compound, method, separation work [J/m2], smallest cross-interface atomic separation [Å], dipole-induced potential shift at the interface [eV]
R-3m RbHoS2(10-11) on Fd-3m Si(100), r²SCAN+rVV10, 0.954, 2.21, -2.38